Simulation summary

According to rev-vdW-DF2, the band of the O-H stretch of weakly hydrogen-bonded OH bonded to Si (one mode per cell) at the reacting site after the step O-MoCl4* + H2S → O-MoCl3(SH)* + HCl (earlier: MoCl5 binds at O-H and loses Cl as HCl) on α-cristobalite SiO₂(101) surface with 4.9 single silanol groups per nm² (in-plane cell area of 1.6 nm²) (remark: not checked against measurements; the product may have lower forms) has an IR intensity per cell from the dynamic dipole normal to the surface of 20 km/mol.